| Formula | System | Method | Remark | Result |
|---|---|---|---|---|
| amorphous InGaZnO4 | Zn atom (bonded to 4 O; 2.91 Å from the defect) at interstitial H (charge +1; as a hydroxyl; nearest metals Zn at 2.5 Å, Ga at 2.5 Å, In at 2.6 Å, Zn at 2.6 Å and In at 2.9 Å) | DFT (r2SCAN) | such values missed their lab check; a learned potential made the glass; includes a lasting rearrangement of the glass | quadrupole coupling C_Q of ⁶⁷Zn 21.3 MHz; field-gradient asymmetry η 0.31 |
| non-crystalline In–Ga–Zn oxide with [In]:[Ga]:[Zn] = 3:1:2 | Zn atom (bonded to 4 O; 2.45 Å from the defect) at interstitial H (charge -1; as a hydroxyl; nearest metals Zn at 2.4 Å, Zn at 2.4 Å, Zn at 2.6 Å, In at 2.6 Å and In at 2.7 Å) | LAK on r²SCAN geometries | such values missed their lab check; a learned potential made the glass; it may ionize in a larger cell; metals trap two of the electrons, and in HSE06 such forms are almost never as stable as charge +1; the sign means little, as η is near 1 | quadrupole coupling C_Q of ⁶⁷Zn 22.8 MHz |
| amorphous oxide of In and Zn in the atomic ratio 1:3 | Zn atom (bonded to 4 O; 2.79 Å from the defect) at interstitial H (charge -1; as H on metal; nearest metals Zn at 1.6 Å, Zn at 1.7 Å, Zn at 2.6 Å, Zn at 2.6 Å and Zn at 2.8 Å) | DFT (r2SCAN) | such values missed their lab check; a learned potential made the glass; usually not the lowest form at this charge; includes a lasting rearrangement of the glass | quadrupole coupling C_Q of ⁶⁷Zn 19.1 MHz; field-gradient asymmetry η 0.27 |
| non-crystalline In–Ga–Zn oxide with [In]:[Ga]:[Zn] = 1:1:2 | Zn atom (bonded to 4 O; 3.82 Å from the defect) at interstitial H (charge -1; as H on metal; nearest metals Zn at 1.7 Å, Zn at 1.7 Å, Zn at 2.7 Å, In at 2.9 Å and Zn at 3.0 Å) | HSE06 on r²SCAN geometries | such values missed their lab check; a learned potential made the glass; usually not the lowest form at this charge | quadrupole coupling C_Q of ⁶⁷Zn 18.3 MHz |